wurtzite Al0.67Sc0.33N(0001) film sandwiched between two Pt(111) electrodes under short-circuit boundary conditions, 8 cation planes thick, ordered alloy with zigzag chains of the rarer cation, fcc Pt strained to fit the film, abrupt single-domain model, polarized from bottom to top, with one N vacancy in the layer of cation plane 5 from the bottom, one per 55 Å², neutral cell | PBEsol on r²SCAN+rVV10 geometries (remark: not checked against measurements) | uncorrected E_form per vacancy with μ set by N2 at 0 K 3.58 eV
a shorted capacitor of wurtzite AlN (0001) between O-ended IrO2(101) electrodes, 8 cation planes thick, rutile IrO2 strained to fit the film, single domain, polarized from bottom to top, with one N vacancy in the outermost layer at the bottom interface, one per 50 Å², neutral cell | PBEsol with a finer k-mesh on r²SCAN+rVV10 geometries (remark: not checked against measurements; an electrode reconstructed) | uncorrected E_form per vacancy with μ set by N2 at 0 K 0.28 eV